DFT results

| compound | system | theory | remark | result |
|---|---|---|---|---|
| amorphous In-Ga-Zn oxide (In:Ga:Zn = 2:1:3) | Zn atom (bonded to 4 O; 3.13 Å from the defect) at an O vacancy holding two H (charge 0; as two H on metals; the missing O was bonded to 3 In and 1 Zn; nearest metals In at 2.0 Å, In at 2.1 Å, Zn at 2.5 Å, In at 2.6 Å and Zn at 3.2 Å) | DFT-r2SCAN | such values missed their lab check; a learned potential made the glass | ⁶⁷Zn quadrupolar coupling constant C_Q -13.6 MHz; η_Q 0.12 |
| amorphous In-Ga-Zn oxide (In:Ga:Zn = 3:2:1) | Zn atom (neighbours O at 1.94, 1.97, 2.02 and 2.08 Å; nearest metal In at 3.00 Å; 2.35 Å from the defect) at an O vacancy (charge +2; the missing O was bonded to 1 Ga and 3 Zn; nearest metals Zn at 2.4 Å, Zn at 2.5 Å, Zn at 2.6 Å, Ga at 2.7 Å and In at 3.1 Å) | LAK on r2SCAN geometries | such values missed their lab check; a learned potential made the glass | ⁶⁷Zn quadrupolar coupling constant C_Q 47.2 MHz; η_Q 0.17 |
| amorphous In-Zn oxide (In:Zn = 1:3) | Zn atom (bonded to 4 O; 3.69 Å from the defect) at an O vacancy holding one H (charge +1; as H on metal; the missing O was bonded to 4 Zn; nearest metals Zn at 1.9 Å, Zn at 2.0 Å, Zn at 2.0 Å, Zn at 3.0 Å and Zn at 3.5 Å) | DFT-r2SCAN | such values missed their lab check; a learned potential made the glass; the sign means little, as η is near 1 | ⁶⁷Zn quadrupolar coupling constant C_Q 27.1 MHz; η_Q 0.94 |
| gallium zinc oxide (amorphous, 1 Ga per 1 Zn) | Zn atom (bonded to 3 O and 1 H; to 4 O without the defect; 1.72 Å from the defect) at interstitial H (charge -1; as H on metal; nearest metals Zn at 1.7 Å, Zn at 1.7 Å, Zn at 3.2 Å, Ga at 3.3 Å and Ga at 3.3 Å) | DFT-r2SCAN | such values missed their lab check; a learned potential made the glass; usually not the lowest form at this charge | ⁶⁷Zn quadrupolar coupling constant C_Q -10.5 MHz; η_Q 0.35 |
| indium zinc oxide (amorphous, 1 In per 2 Zn) | Zn atom (bonded to 5 O; 2.69 Å from the defect) at interstitial H (charge -1; as H on metal; nearest metals Zn at 1.7 Å, Zn at 1.7 Å, Zn at 2.6 Å, Zn at 2.7 Å and Zn at 2.9 Å) | LAK on r2SCAN geometries | such values missed their lab check; a learned potential made the glass; usually not the lowest form at this charge; includes a lasting rearrangement of the glass | ⁶⁷Zn quadrupolar coupling constant C_Q -26.9 MHz |
| amorphous Ga-Zn oxide (Ga:Zn = 1:5) | Zn atom (bonded to 4 O; 3.60 Å from the defect) at an O vacancy holding one H (charge -1; as H on metal; the missing O was bonded to 4 Zn; nearest metals Zn at 1.6 Å, Zn at 1.7 Å, Zn at 1.7 Å, Zn at 2.2 Å and Zn at 3.5 Å) | HSE06 on r2SCAN geometries | such values missed their lab check; a learned potential made the glass; metals trap two of the electrons, and in HSE06 such forms are almost never as stable as charge +1 | ⁶⁷Zn quadrupolar coupling constant C_Q -14.3 MHz |
| indium zinc oxide (amorphous, 1 In per 5 Zn) | Zn atom (bonded to 4 O; 2.84 Å from the defect) at interstitial H (charge -1; as a hydroxyl; nearest metals Zn at 2.3 Å, Zn at 2.5 Å, Zn at 2.5 Å, Zn at 2.5 Å and In at 2.8 Å) | LAK on r2SCAN geometries | such values missed their lab check; a learned potential made the glass; it may ionize in a larger cell; metals trap two of the electrons, and in HSE06 such forms are almost never as stable as charge +1; includes a lasting rearrangement of the glass | ⁶⁷Zn quadrupolar coupling constant C_Q 24.9 MHz |
| amorphous In-Ga-Zn oxide (In:Ga:Zn = 3:1:1) | Zn atom (bonded to 5 O; 3.93 Å from the defect) at interstitial H (charge -1; as H on metal; nearest metals In at 1.8 Å, In at 2.3 Å, In at 2.7 Å, In at 3.0 Å and Ga at 3.2 Å) | LAK on r2SCAN geometries | such values missed their lab check; a learned potential made the glass; usually not the lowest form at this charge | ⁶⁷Zn quadrupolar coupling constant C_Q -24.8 MHz |
| amorphous In-Zn oxide (In:Zn = 2:1) | Zn atom (bonded to 4 O at 1.94 to 2.04 Å), defect-free, quenched sample 4 | DFT-r2SCAN | such values missed their lab check; a learned potential made the glass | ⁶⁷Zn quadrupolar coupling constant C_Q 22.7 MHz; η_Q 0.55 |
| amorphous 5:1:6 indium-gallium-zinc oxide | Zn atom (bonded to 5 O; 3.95 Å from the defect) at interstitial H (charge +1; as a hydroxyl; nearest metals Zn at 2.4 Å, Ga at 2.6 Å, Zn at 2.6 Å, Zn at 2.7 Å and In at 2.8 Å) | LAK on r2SCAN geometries | such values missed their lab check; a learned potential made the glass; the sign means little, as η is near 1 | ⁶⁷Zn quadrupolar coupling constant C_Q 15.1 MHz |
| amorphous In-Ga-Zn oxide (In:Ga:Zn = 1:1:4) | Zn atom (bonded to 4 O; 3.32 Å from the defect) at an O vacancy holding one H (charge -1; as H on metal; the missing O was bonded to 1 Ga and 2 Zn; nearest metals Ga at 1.6 Å, Zn at 1.7 Å, Zn at 2.3 Å, Zn at 3.1 Å and Zn at 3.2 Å) | DFT-r2SCAN | such values missed their lab check; a learned potential made the glass; metals trap two of the electrons, and in HSE06 such forms are almost never as stable as charge +1; the sign means little, as η is near 1 | ⁶⁷Zn quadrupolar coupling constant C_Q 11.4 MHz; η_Q 0.90 |
| amorphous In-Ga-Zn oxide (In:Ga:Zn = 1:2:1) | Zn atom (bonded to 4 O; 3.47 Å from the defect) at interstitial H (charge +1; as a hydroxyl; nearest metals In at 2.6 Å, Zn at 2.7 Å, In at 2.8 Å, Zn at 2.9 Å and In at 3.0 Å) | DFT-r2SCAN | such values missed their lab check; a learned potential made the glass | ⁶⁷Zn quadrupolar coupling constant C_Q -24.9 MHz; η_Q 0.29 |
| amorphous 1:3:6 indium-gallium-zinc oxide | Zn atom (bonded to 4 O; 3.88 Å from the defect) at interstitial H (charge -1; as a hydroxyl; nearest metals Ga at 2.3 Å, Zn at 2.3 Å, Zn at 2.6 Å, Zn at 2.7 Å and Zn at 2.8 Å) | DFT-r2SCAN | such values missed their lab check; a learned potential made the glass; metals trap two of the electrons, and in HSE06 such forms are almost never as stable as charge +1; the sign means little, as η is near 1 | ⁶⁷Zn quadrupolar coupling constant C_Q 20.7 MHz; η_Q 0.97 |
| amorphous Ga-Zn oxide (Ga:Zn = 1:2) | Zn atom (bonded to 4 O; to 3 O without the defect; 2.74 Å from the defect) at interstitial H (charge -1; as a hydroxyl; nearest metals Ga at 2.4 Å, Zn at 2.4 Å, Zn at 2.5 Å, Zn at 2.6 Å and Zn at 2.7 Å) | LAK on r2SCAN geometries | such values missed their lab check; a learned potential made the glass; metals trap two of the electrons, and in HSE06 such forms are almost never as stable as charge +1 | ⁶⁷Zn quadrupolar coupling constant C_Q -28.3 MHz |
| amorphous 1:1:2 indium-gallium-zinc oxide | Zn atom (bonded to 4 O; 2.42 Å from the defect) at interstitial H (charge -1; as a hydroxyl; nearest metals Zn at 2.4 Å, In at 2.6 Å, In at 2.7 Å, Ga at 2.9 Å and Zn at 2.9 Å) | HSE06 on r2SCAN geometries | such values missed their lab check; a learned potential made the glass; it may ionize in a larger cell; metals trap two of the electrons, and in HSE06 such forms are almost never as stable as charge +1; includes a lasting rearrangement of the glass | ⁶⁷Zn quadrupolar coupling constant C_Q -17.0 MHz |
| amorphous 5:1:3 indium-gallium-zinc oxide | Zn atom (bonded to 4 O; 3.45 Å from the defect) at an O vacancy (charge +2; the missing O was bonded to 2 In and 2 Zn; nearest metals In at 2.1 Å, Zn at 2.2 Å, In at 2.6 Å, Zn at 2.8 Å and In at 3.4 Å) | DFT-r2SCAN | such values missed their lab check; a learned potential made the glass | ⁶⁷Zn quadrupolar coupling constant C_Q 30.5 MHz; η_Q 0.21 |